## 2H-AlN, complex formed by Hf on the Al site and Hf on the Al site, charge 0, spin 1, about Cs symmetry, nucleus: N with 3 Al at 1.84 to 1.88 Å and 1 Hf at 2.05 Å, 2.05 Å from the atom with the most spin, mean of 2 alike
DD-PBE0 on HSE06 geometries results
remark: the ground state is unsure
isotropic ¹⁴N hyperfine coupling a: 4.58 MHz
axial ¹⁴N hyperfine coupling b (A∥ = a + 2b): 0.98 MHz
quadrupole coupling eQVzz/h of ¹⁴N: -1.08 MHz
net spin on the atom (in its Voronoi cell): 0.065 electrons